* Cl1 Cu1 Se1 Te1 (space group P21/c, #14), 2D sheet, thickness of 3 layers: HSE06+D3 energy of cleavage 0.3 J/m²
* Co1 Ru1 Y2(110) (space group Fm-3m, #225), 11.8 Å thick: HSE12s (remark: doubtful: it includes the strain energy of another functional's geometry) surface energy per unit area -0.4 J/m²
* L12 Fe3Pt, In substituting for Fe, 1-in-24 replacement: hybrid DFT (HSE06) (remark: doubtful: the cells may differ in a second way, such as a distortion that only some of them made, so their differences needn't come from the stated change) near-Fermi-level density of states (DOS, window half-width ≈ 0.4 eV) 0.361 states/eV per atom, spin polarisation in the vicinity of the Fermi level -43.88 %, net spin magnetic moment per cell 74.38 μ_B, largest single-site spin moment (m_max) 3.472 μ_B
* C3 Nb2 Ta1 Ti1 (space group R3m, #160), neutral Ta on the Ti site, 28-atom host supercell: MGGAC near-Fermi-level density of states (DOS, window half-width ≈ 0.4 eV) 0.400 states/eV per atom
* Ag2 Al2 Y1 (space group Fmmm, #69): DFT (PBEsol) volume 20 Å³ per atom
* S1 Sc2 Si1, (11-20) surface slab, thickness ≈ 7 Å, indexed as {110} in the underlying cubic cell, Ga substituted for the outermost Sc: mTASK computed band gap E_g 0.0 eV
* Co5 Fe1 Zr6(010) (space group Cmmm, #65), 20.0 Å thick: DFT (PBEsol) near-Fermi-level density of states (DOS, window half-width ≈ 0.2 eV) 0.845 states/eV per atom, spin polarisation in the vicinity of the Fermi level 9.60 %, largest single-site spin moment (m_max) 0.899 μ_B
* Mo1 N2 (space group P-6m2, #187): DFT (r2SCAN) volume 9 Å³ per atom
* Al2 C1 In1 (space group P63/mmc, #194): DFT-LDA near-Fermi-level density of states (DOS, window half-width ≈ 0.2 eV) 0.144 states/eV per atom
* K1 Mn1 Te2(100) (space group I-4m2, #119), 8.5 Å thick: vdW-DF-C09 computed band gap E_g 0.0 eV
* S1 Te1 W1 (space group R3m, #160), 2D sheet, thickness of 4 layers: r2SCAN+D3(BJ) (remark: doubtful) ionization potential 3.5 eV
* Ir1 Li1 O6 Pb2 (space group R3, #146), neutral native Li interstitial, pure-element reservoirs, 30-atom supercell: DFT-LDA (remark: doubtful: it includes the strain energy of another functional's geometry) formation enthalpy -2.3 eV
* Bi1 Ga2 Sn2(101) (space group I4/mmm, #139), 11.2 Å thick: PBEsol+D3(BJ) (remark: doubtful: it includes the strain energy of another functional's geometry) surface energy per unit area 0.9 J/m²
* Cd2 Hg1 S4 Zn1 (space group P1, #1), neutral S vacancy defect (next to 3 Cd and 1 Zn), 32-atom host supercell: HSE12s computed widest DOS gap near the Fermi level E_F 2.135 eV, computed energy gap between occupied and unoccupied states 2.135 eV
* As1 Bi1 Hg1, (11-20) surface slab, ≈8 Å thick, Hg → In substitution at the outermost Hg sites: DFT (PBEsol) near-Fermi-level density of states (DOS, window half-width ≈ 0.2 eV) 0.250 states/eV per atom
* Y2ScAu2 (space group P4/mbm), (100) surface, 11.9 Å film: DFT (PBEsol) surface energy per unit area 1.4 J/m²
* K2 Mg2 O7 Si2(10-10) (space group P-31m, #162), 8.8 Å thick: hybrid DFT (HSE06) computed band gap E_g 4.4 eV
* Fe2 Ni7 (space group P-31m, #162): DFT (r2SCAN) total magnetic moment per atom 1.2 μB per atom
* Cu1 Sc5 Zn4(110) (space group P4/mmm, #123), 9.3 Å thick: DFT (PBEsol) surface energy per unit area 1.5 J/m²
* As1 In4 P2 Sb1 (space group P3m1, #156), neutral Sb on the In site (next to 1 As and 3 Sb), 32-atom host supercell: DFT (r2SCAN) computed energy gap between occupied and unoccupied states 0.000 eV
* Au1 Ga3 Sc2(11-20) (space group P3m1, #156), 10.8 Å thick: r2SCAN-L computed band gap E_g 0.0 eV
* K1 Te1(11-20) (space group P63/mmc, #194), 8.3 Å thick: DFT (r2SCAN) surface energy per unit area 0.3 J/m²
* Heusler ScPd2Sn (space group Fm-3m, #225): hybrid DFT (HSE06) near-Fermi-level density of states (DOS, window half-width ≈ 0.2 eV) 0.358 states/eV per atom, average Fermi velocity 6.653 10⁵ m/s
* Ag1 Ir3 Sn4 Sr2 (space group P-4m2, #115), Cd substituting for Ag, 1-in-4 replacement: hybrid DFT (HSE06) near-Fermi-level density of states (DOS, window half-width ≈ 0.4 eV) 0.504 states/eV per atom
* Ir1 Se1 Te1 Zr6 (space group P-62c, #190): PET-OMat-S (machine-learned potential) K_0 113 GPa
* LaCo2Ga5 (space group Immm), (010) surface, 6.8 Å film: hybrid DFT (HSE06) near-Fermi-level density of states (DOS, window half-width ≈ 0.2 eV) 0.298 states/eV per atom
* Ag3Ga2 (space group R-3), (0001) surface, 10.7 Å film: r2SCAN+SOC work function Φ 4.0 eV
* Ga1 Ir3 Si4 Y2 (space group P-4m2, #115), neutral Si vacancy defect (site 3 of 3), pure-element reservoirs, 30-atom supercell: PET-OMat-S (machine-learned potential) (remark: doubtful: a label or description may not fit the structure that was computed) formation enthalpy 1.2 eV
* rutile RuO2, Ca substituting for Ru, 1-in-8 replacement: DFT (r2SCAN) near-Fermi-level density of states (DOS, window half-width ≈ 0.4 eV) 0.564 states/eV per atom
* As1 F1 La1 Rh1 (space group P4/nmm, #129): hybrid DFT (HSE06) computed band gap E_g 0.0 eV
* Cr3 Ni5 (space group Cmmm, #65), Co substituting for Ni (site 1 of 3), 1-in-20 replacement: DFT (r2SCAN) (remark: doubtful: the cell isn't fully relaxed) near-Fermi-level density of states (DOS, window half-width ≈ 0.4 eV) 1.031 states/eV per atom, spin polarisation in the vicinity of the Fermi level 17.87 %, net spin magnetic moment per cell 19.38 μ_B, largest single-site spin moment (m_max) 2.671 μ_B
* Ca1 In4 Zn1(110) (space group Cmcm, #63), 4.3 Å thick: DFT (PBEsol) computed band gap E_g 0.0 eV